At the DFT (PBEsol) level, Ni2CuAl4 (I4/mmm) shows a formation energy of -0.42 eV per atom.
According to DFT (PBEsol), YAgCuSi2 (No. 119) has a (ρλ)_ab of 19.78 10⁻¹⁶ Ω m², a ρλ along the c-axis of 20.38 10⁻¹⁶ Ω m², a Poisson's ratio (Voigt–Reuss–Hill average) of 0.261, a polycrystalline longitudinal sound velocity of 5.770 km s⁻¹, a polycrystalline transverse sound velocity of 3.281 km s⁻¹ and an elastic-constant Debye temperature TD of 425.7 K.